First-principles data

monoclinic AsOF (space group No. 9), at a pressure of 2 GPa | DD-RSH-CAM | computed smallest direct gap: 7.361 eV